Calculated properties

antipolar orthorhombic (Pbca) HfO2 with Y on 6.25% of the cation sites and compensating vacancies on 1.56% of the O sites (clamped to the polar phase's (111) plane at -3% biaxial strain, in its own lowest orientation, one quasi-random Hf30Y2O63 cell) was studied in r2SCAN+rVV10, where its mean Bader charge of Y equals 2.24 e, its mean Bader charge of Hf equals 2.72 e and its mean Bader charge of O equals -1.36 e.